La$_4$Ti$_3$O$_{12}$ [R$\bar{3}$] by r2SCAN meta-GGA => heat of formation -3.65 eV/atom
Zr$_3$Ge$_{0.5}$As$_{0.5}$ [P4$_2$/n], random-alloy phase by r2SCAN meta-GGA => heat of formation -0.72 eV/atom
SrV0.25Ru0.75O3 [Pm-3m], random alloy by r2SCAN+U => heat of formation -2.34 eV/atom
monoclinic NiCo$_2$Se$_4$ [C2/m] by r2SCAN meta-GGA => heat of formation -0.31 eV/atom
Au$_{0.492}$Rh$_{0.508}$ [Fm$\bar{3}$m], random-alloy phase by r2SCAN meta-GGA => heat of formation 0.17 eV/atom
zinc telluride [R$\bar{3}$m] by r2SCAN+rVV10 => heat of formation -0.43 eV/atom; vs experiment: ZnTe (F-43m): formation enthalpy -28.1 kcal/mol (298 K)
Bi0.208Sb1.792S3 [Pnma], random alloy by r2SCAN+rVV10 => heat of formation -0.33 eV/atom
SrRu2O6 [P-31m] by r2SCAN meta-GGA => heat of formation -1.67 eV/atom
Cu$_3$V$_2$O$_9$(O$_2$) [C2/m] by r2SCAN meta-GGA => heat of formation -1.35 eV/atom
Cu$_{0.746}$Rh$_{0.254}$ [Fm$\bar{3}$m], random-alloy phase by r2SCAN meta-GGA => heat of formation 0.03 eV/atom
Ba$_4$In$_6$O$_{13}$ [Iba2] by r2SCAN meta-GGA => heat of formation -2.20 eV/atom
LaTi$_{0.25}$Rh$_{0.75}$O$_3$ [Pnma], random-alloy phase by r2SCAN+U => heat of formation -2.78 eV/atom
Bi$_{0.733}$As$_{1.267}$Te$_3$ [R$\bar{3}$m], random-alloy phase by r2SCAN+rVV10 => heat of formation -0.08 eV/atom
Zn4TeSe3 [P-43m] by r2SCAN+rVV10 => heat of formation -0.73 eV/atom
SrPb2O2Br2 [C2/m] by r2SCAN+rVV10 => heat of formation -1.77 eV/atom
Zn2Ge3O8 [P4332] by r2SCAN meta-GGA => heat of formation -1.78 eV/atom
C$_6$H$_5$O$_7$PSSn$_2$ [P$\bar{1}$] by r2SCAN+rVV10 => heat of formation -0.85 eV/atom
In$_{0.625}$Mn$_{0.375}$N [P6$_3$mc], random-alloy phase by r2SCAN meta-GGA => heat of formation -0.12 eV/atom
Cr2.5W2.5Si3 [I4/mcm], random alloy by r2SCAN meta-GGA => heat of formation -0.17 eV/atom
Fe$_{1.25}$Ga$_{0.75}$O$_3$ [R$\bar{3}$c], random-alloy phase by r2SCAN+U => heat of formation -1.85 eV/atom
orthorhombic indium orthovanadate by r2SCAN meta-GGA => heat of formation -2.28 eV/atom
SnV3O9 [Cc] by r2SCAN+U => heat of formation -2.22 eV/atom
HfGeSe [P4/nmm] by r2SCAN meta-GGA => heat of formation -1.04 eV/atom
Pa$_2$CCl$_2$ [R$\bar{3}$m] by r2SCAN+rVV10 => heat of formation -1.46 eV/atom
CaNi$_2$As$_2$ [I4/mmm] by r2SCAN meta-GGA => heat of formation -0.73 eV/atom
Ag$_3$CrF$_7$ [Cm] by r2SCAN+U => heat of formation -1.90 eV/atom
TmFe2O4 [R-3m] by r2SCAN meta-GGA => heat of formation -2.41 eV/atom
Y6FeSb2 [P-62m] by r2SCAN+rVV10 => heat of formation -0.64 eV/atom
SrEuI$_2$F$_2$ [P4mm] by r2SCAN+rVV10 => heat of formation -3.12 eV/atom
Ag$_{0.1}$Cu$_{0.9}$GaO$_2$ [R$\bar{3}$m], random-alloy phase by r2SCAN meta-GGA => heat of formation -1.50 eV/atom
In2SnO5 [Cmcm] by r2SCAN meta-GGA => heat of formation -1.80 eV/atom
Ga$_{1.25}$Co$_{0.75}$O$_3$ [C2/m], random-alloy phase by r2SCAN meta-GGA => heat of formation -1.73 eV/atom